DFT results

We ran ωB97X-D3(BJ) on gaseous IrOBr2 (name: dibromooxoiridium) and found that its harmonic vibrational frequency of mode 1 of 6 (ascending order) is 74 1/cm, its harmonic vibrational frequency of mode 2 of 6 (ascending order) is 115 1/cm, its harmonic vibrational frequency of mode 3 of 6 (ascending order) is 188 1/cm, its harmonic vibrational frequency of mode 4 of 6 (ascending order) is 278 1/cm, its harmonic vibrational frequency of mode 5 of 6 (ascending order) is 316 1/cm and its harmonic vibrational frequency of mode 6 of 6 (ascending order) is 1077 1/cm.

We ran scalar-relativistic MP2 on a single gas-phase pair of neutral Ge and Ir atoms (lowest state found, E(AB) − E(A) − E(B)) (remark: not checked against measurements) and found that its two-body interaction energy at 0.9 Å separation is 303.3 eV.

When the aluminum–oxygen complex (Al$_{\mathrm{Zn}}$–O$_{\mathrm{i}}$) in indium gallium zinc oxide in No. 10 (Ga and Zn ordered in rows, charge -1, C1 symmetry, local vibrational mode: the 4th highest of 5 found about its light atoms) is calculated with r²SCAN (remark: its lab check passed, but had no case like this; further local modes may be missing), the change in harmonic vibrational frequency upon ¹⁸O labeling of the ¹⁶O atom of the defect is -2.6 1/cm.

When lone Ni adatom on a suspended h-BN sheet, one layer thick, with a tetravacancy of one N and its three neighbours, its 6 edge atoms replaced by O is calculated with HSE06+rVV10 on r2SCAN+rVV10 geometries (remark: the same calculation in r2SCAN+rVV10 missed its lab check), the E$_{bind}$ at the most favourable binding site, free-atom reference, positive when bound is 0.50 eV, the ΔE$_{TS}$ for atom permeation, referenced to the gas-phase atom is -0.05 eV, the energy relative to an adatom on the pristine sheet at its deepest site is -0.27 eV and the transition-state energy for passing through the sheet, relative to an adatom on the pristine sheet is 0.19 eV.

When the gas-phase reaction InMe2(OiPr) → InHMe2 + Me2CO is calculated with transition-state theory on ωB97M-V//PBE0-D3(BJ) (remark: not checked against measurements), the common logarithm of the unimolecular rate coefficient in the high-pressure limit (s⁻¹), 200 °C is 1.7, the common logarithm of the unimolecular rate coefficient in the high-pressure limit (s⁻¹), 300 °C is 3.7 and the common logarithm of the unimolecular rate coefficient in the high-pressure limit (s⁻¹), 400 °C is 5.1.

When a Ga atom (bonded to 6 O; 3.68 Å from the defect) at interstitial H (charge -1; as a hydroxyl; nearest metals In at 2.4 Å, In at 2.5 Å, Ga at 2.8 Å, In at 2.9 Å and In at 3.0 Å) in amorphous In-Ga oxide (In:Ga = 1:1) is calculated with HSE06 on r2SCAN geometries (remark: such values missed their lab check; a learned potential made the glass; it may ionize in a larger cell; metals trap two of the electrons, and in HSE06 such forms are almost never as stable as charge +1; includes a lasting rearrangement of the glass), the C_Q (e²qQ/h) of ⁷¹Ga is 13.0 MHz.

We ran CCSD(T)//ωB97X-D3(BJ) on the gas-phase dipolar dissociation e⁻ + HfCl$_4$(NH$_3$) → HfCl$_4$⁻ + NH$_3$⁺ + e⁻ (remark: not checked against measurements) and found that its thermochemical threshold at 0 K is 9.97 eV.

We ran HSE06+rVV10 on r2SCAN+rVV10 geometries on one Ni atom on a substrate-free 1H-WSe$_2$ single layer with an isolated Se vacancy in the upper atomic plane of Se (remark: not checked against measurements; the path crosses beside the opening) and found that its penetration barrier from above, relative to the landing site is 3.05 eV and its permeation barrier through the sheet from the lower side, relative to the adsorption site where the atom lands is 1.22 eV.

When hydrogen at an interstitial site (H$_{\mathrm{i}}$) in m-zirconium(IV) oxide (charge 0, spin 1/2, about C1 symmetry, nucleus: Zr with 7 O at 2.05 to 2.30 Å, 5.71 Å from the atom with the most spin) is calculated with HSE (remark: hardly checked against measurements for such a metal; this charge is never the stable one; much of the isotropic part may be the PAW potential's error; the isotropic part is numerically unsure by about 3 MHz; the orbital term is left out, and may be large; the isotropic part lacks core polarization), the ⁹¹Zr principal hyperfine coupling constant of smallest magnitude is -5.23 MHz, the ⁹¹Zr hyperfine interaction tensor eigenvalue of second-largest magnitude is -6.21 MHz and the ⁹¹Zr hyperfine interaction tensor eigenvalue of greatest magnitude is -6.62 MHz.

We ran RPBE//rev-vdW-DF2 on the reaction Zr(N(CH3)2)(Cp)* → Zr(N(CH3)2)* + (Cp)* on Si-terminated ZrSi2(021) (axes c < a < b) (remark: this method puts whole depositions too far uphill) and found that its ΔE of reaction with adsorbates at infinite separation is 0.71 eV.

When aqueous [RuF3(OH)3]²⁻ (octahedral, triplet) is calculated with ωB97M-V/SMD//B3LYP-D4 with 12 explicit outer waters, the combined IAO charge of all outer-sphere H2O molecules is -0.50 e.

We ran ωB97M-V//ωB97X-D3(BJ) on the gas-phase dissociative ionization e⁻ + Mo(NtBu)H2 → Mo(NtBu)H⁺ + H + 2 e⁻ (remark: not checked against measurements) and found that its thermochemical threshold at 0 K is 9.35 eV.